formula	space group	system	theory	result
F2I2Rb2Sr	I4/mmm, #139	-	DD-r2SCANH	calculated lowest direct band-gap energy E_dir 6.648 eV
C4Hf2TaV3	P-3m1, #164	using the Ti2TaV3C4 cell parameters	HSE	net magnetization 0.28 μ_B/atom